We ran rev-vdW-DF2 on CH<sub>3</sub>NC adsorbed on Al-terminated γ-TiAl(110) and found that its Bader net charge Q<sub>ads</sub> is -2.02 e, its adsorbate-induced work function change, one adsorbate per 1.37 nm² is -0.31 eV and its largest harmonic frequency of the adsorbed species is 2990 cm⁻¹. When an unsupported nanowire of diameter 0.56 nm with its axis along [111], made of rhodium (Rh) [No. 225] (12 atoms in one repeat length) is calculated with PBEsol on rescaled r2SCAN geometries (remark: this method missed its lab check on elements' work functions), the Φ is 4.54 eV. We ran r2SCAN on the complex formed by a N-on-O substitution and a P-on-Si substitution in alpha-quartz silica (in the q = 0 charge state) and found that its average partial charge from Bader analysis of 2 oxygen atoms 3.4 Å away from the defect center is -1.62 e, its net atomic charge from Bader analysis for one O atom 3.7 Å from the center of the defect is -1.62 e and its net atomic charge from Bader analysis for one O atom 3.8 Å from the center of the defect is -1.61 e. When the decomposition of surface-bound CHCHCHCHCH to surface-bound CHCHCH and C<sub>2</sub>H<sub>2</sub> on silicon-terminated CoSi<sub>2</sub>(111) is calculated with optB88-vdW//rev-vdW-DF2 (remark: not checked against measurements), the ΔE<sub>rxn</sub> (species adsorbed separately) is -0.11 eV. We ran ωB97M-V//ωB97X-D3(BJ) on the gas-phase dissociation AlMe3(CO)⁺ → AlMe3⁺ + CO (remark: not checked against measurements) and found that its ΔE<sub>diss</sub>(0 K) is 0.57 eV. When an O atom (neighbours Ga at 1.85 Å (which has 4 O), Ga at 1.85 Å (4 O), Ga at 2.04 Å (6 O); 2.68 Å from the defect) at an O vacancy (charge +2; the missing O was bonded to 2 In and 1 Ga; nearest metals In at 2.4 Å, Ga at 2.6 Å, Ga at 2.8 Å, In at 3.0 Å and Ga at 3.2 Å) in amorphous multicomponent oxide with In, Ga and Zn cations in a mole ratio of 1:2:1 (convolved with a 1 eV broadening function, energies calibrated on the observed peak of ZnO) is calculated with LAK with a full core hole on r2SCAN geometries (remark: such values missed their lab check; a learned potential made the glass), the rising-edge energy at 0.25 Mb in the O K-edge absorption spectrum is 532.43 eV, the absorption-weighted mean photon energy ⟨E⟩ at the O K edge from 528 to 548 eV is 538.72 eV, the oxygen K-edge absorption peak energy (1st of 3 peaks) is 535.4 eV, the O K-edge XAS peak position (peak 2 of 3) is 538.0 eV and the hν at O K-edge XAS peak 3 of 3 is 543.1 eV. We ran CCSD(T)//ωB97X-D3(BJ) on e + In(O<sub>2</sub>CH) → In+ + O<sub>2</sub>CH- + e (ion-pair production, gas phase) (remark: not checked against measurements) and found that its 0 K thermochemical limit for the reaction is 6.79 eV. We ran optB88-vdW//rev-vdW-DF2 on the reaction Ru(chd)(CO)3* → Ru(chd)(CO)2* + CO* on Ru/Si-terminated CsCl-type RuSi(110) precovered with 12.9 Si per nm² (1.7 nm² cell, chd: 1,3-cyclohexadiene) (remark: the same calculation in rev-vdW-DF2 missed its lab check on clean surfaces' barriers) and found that its activation energy from the adsorbed reactant is 1.02 eV and its transition-state energy referenced to the vapour-phase reactant is 0.13 eV. When the elementary step SiBrI<sub>2</sub>* + * → SiI<sub>2</sub>* + Br* on Mo<sub>3</sub>Si(110) with Si termination is calculated with rev-vdW-DF2 (remark: not checked against measurements), the ΔE<sub>rxn</sub> (species adsorbed separately) is 0.05 eV. When a single N<sub>2</sub> molecule on a free-standing h-BN monolayer with a pore formed by removing one six-membered ring and passivating each of the 6 edge atoms with one H (at the top of the permeation barrier) is calculated with r2SCAN+rVV10, the average in-plane displacement of the opening's nearest atoms away from the guest is 0.16 angstrom, the maximum displacement of the membrane atoms is 1.45 angstrom, the energy penalty for distortion of the host sheet is 0.78 eV and the total magnetization is 0.00 μB. We ran r2SCAN on calcium interstitial in amorphous Si<sub>3</sub>N<sub>4</sub> (charge +2 e, most stable site in each amorphous cell, cell-averaged) (remark: a learned potential made the glass; the guest binds to a flaw of the glass in some cells) and found that its net Bader charge of Ca is 1.56 e and its total magnetisation is 0 μB. When the transition state of the gas-phase reaction Hf(CH3O)3Cp + cyclo[CH2SiH2CH2SiH2] → Hf(CH2SiH2CH2SiH2(cyclo[CHCHCHCHCH]))(CH3O)3 (singlet path; second reactant: a molecular model of a carbosilane ring of two Si; surface modeled: a low-k organosilicate) is calculated with ωB97X-D3(BJ) (remark: another of the model's groups binds in the highest saddle, which may lie too low), the breaking Hf–C bond length is 2.58 angstrom, the bond order (Mayer) of the Hf–C bond undergoing cleavage is 0.56, the breaking Si–C bond length is 2.02 angstrom, the bond order (Mayer) of the Si–C bond undergoing cleavage is 0.77, the incipient Hf–C bond distance is 2.48 angstrom and the Mayer bond order of the forming Hf-C bond is 0.39. We ran r2SCAN+rVV10 on an unsupported (111) nanosheet comprising 10 cationic layers of m-Hf<sub>0.5</sub>Zr<sub>0.5</sub>O<sub>2</sub> (P21/c) (alternating Hf and Zr planes, bare surfaces) (remark: not checked against measurements) and found that its effective coordination number CN_eff for cation plane 7, starting from the termination with the higher vacuum level is 6.7, its effective coordination number CN_eff for cation plane 8, starting from the termination with the higher vacuum level is 6.7, its effective coordination number CN_eff for cation plane 9, starting from the termination with the higher vacuum level is 6.7 and its effective coordination number CN_eff for cation plane 10, starting from the termination with the higher vacuum level is 5.6. When the reaction SiH3* + H* → SiH2* + H2(g) (elimination from an adsorbed fragment; the group's H leaves with the other site's H, and its Si atom bonds to that site) at an atom of a step's edge and a top atom bonded to it (Si-SiH3 and C-H) on otherwise H-covered 4H-SiC(000-1) with bilayer steps (2.62 nm² cell) is calculated with ωB97M-V//r2SCAN+rVV10 (remark: not checked against measurements), the ΔE‡ is 4.07 eV and the reverse activation energy from the adsorbed products is 1.96 eV. We ran PBEsol on the band of the Ta-O stretch of OH bonded to Ta (the higher in wavenumber of 2 such; 3 modes per cell) on amorphous Ta2O5 with 4.7 OH per nm² (1.3 nm² cell) (remark: one small patch, and a learned potential made the glass) and found that its mean bond length ⟨r⟩ of the stretching bonds is 1.897 angstrom. When the dissociation of adsorbed Mo(CH<sub>2</sub>CHCHCH<sub>2</sub>)<sub>2</sub> into adsorbed Mo(CH<sub>2</sub>CHCHCH<sub>2</sub>)(CH<sub>2</sub>CHCCH<sub>2</sub>) and H on Mo(110) is calculated with harmonic transition-state theory on optB88-vdW//rev-vdW-DF2 (remark: the same calculation in rev-vdW-DF2 missed its lab check on barriers; the barrier may be far too high, as the path may not begin at the reactant's lowest pose), the log10 of the forward rate coefficient in s⁻¹ at 200 °C is 3.0, the log10 of the forward rate coefficient in s⁻¹ at 300 °C is 4.8, the log10 of the forward rate coefficient in s⁻¹ at 400 °C is 6.0 and the common logarithm of the rate constant of the back reaction in s⁻¹ per site, at 300 °C and unit coverages is 1.8. We ran LAK on r2SCAN geometries on a Zn atom (bonded to 4 O; 1.99 Å from the defect) at an O vacancy (charge +2; the missing O was bonded to 2 In, 1 Ga and 1 Zn; nearest metals Ga at 2.0 Å, Zn at 2.0 Å, In at 2.2 Å, In at 2.7 Å and In at 2.8 Å) in low-density amorphous InGaZnO<sub>4</sub> (5.53 g/cm³) (remark: such values missed their lab check; a learned potential made the glass) and found that its C_Q(⁶⁷Zn) is 22.5 MHz. When interstitial Mn in CuAu-I ordered InGaAs2 [P-4m2] (an ordered alloy, in the lowest form on its migration path) is calculated with r2SCAN (remark: not checked against measurements), the defect relaxation volume in charge state +2 at E<sub>F</sub> = E<sub>VBM</sub> is 20.1 Å^3 and the charge-state +2 relaxation volume, Fermi level pinned to the conduction band edge is 50.9 Å^3. We ran PBEsol on perovskite SrTiO3 with 3 Ba for Sr in 4 formula units (lowest arrangement found, (001) film clamped to the lattice of SrVO3, space group P4mm, pseudocubic axes a ≤ b) (remark: not checked against measurements; functionals give different forms of the perovskite cell; for one orientation of the dopants; omits the quantum motion that keeps real SrTiO3 non-polar; includes local shifts around the defects) and found that its avg. Ti polar shift ∥ a is 0.000 angstrom, its average polar shift of Ti in the b direction is 0.000 angstrom and its mean Ti polar displacement along the c axis is 0.286 angstrom. When interstitial Ti in diamond cubic silicon (total magnetic moment 2 μB for q = +2 and 3 μB for q = +1) is calculated with DD-r2SCAN (remark: this level is far from its measurements; such values missed their lab check), the vertical emission energy for radiative capture of an electron by the defect in charge state +2 is 1.02 eV, the vertical photoionisation energy for electron release from charge state +1 is 1.14 eV and the vertical absorption energy for exciting a valence band electron to the defect at charge +2 is 0.12 eV. We ran BEEF-vdW on rev-vdW-DF2 geometries on an ordered monolayer of the phosphonic acid C4H11O3P (R-PO(OH)2 → RPO3H* + ½ H2, R = butyl) on pristine Co(0001) (coverage 3.81 molecules nm⁻², 1 per surface cell) (remark: not checked against measurements) and found that its energy of reaction per attached molecule starting from the unfunctionalised substrate and the gas (negative if downhill) is -1.30 eV and its surface work function prior to functionalisation is 5.14 eV. We ran CCSD(T)//PBE0-D3(BJ) on the gas-phase reaction ZrCp2(NMe2)2 → ZrCp2H(NMe2) + MeN=CH2 (remark: not checked against measurements) and found that its ΔH(298 K) of reaction is 149.2 kJ mol⁻¹. We ran LC-ωPBE-D3(BJ)/SMD//B3LYP-D4 on the aqueous cleavage of the Si-N bond of SiF3-N(SiH3)2 (a cluster model of silicon nitride) by NH2OH (by its O) (extra explicit waters: 3, etchant: 1 M, mechanism: associative) (remark: this method missed its lab check; the change with temperature is unreliable; ωB97M-V's Si-N barriers are far below those from measured etch rates) and found that its log10 of the Eyring rate constant per bond (s⁻¹) at 80 °C and 1 M etchant is 4.1. When an In atom (bonded to 6 O; 3.42 Å from the defect) at interstitial H (charge -1; as H on metal; nearest metals Zn at 1.7 Å, Zn at 1.8 Å, In at 2.6 Å, In at 2.9 Å and Ga at 3.0 Å) in amorphous In-Ga-Zn oxide (In:Ga:Zn = 5:1:6) is calculated with HSE06 on r2SCAN geometries (remark: such values missed their lab check, which had only other elements; a learned potential made the glass; usually not the lowest form at this charge), the ¹¹⁵In C_Q is 306 MHz.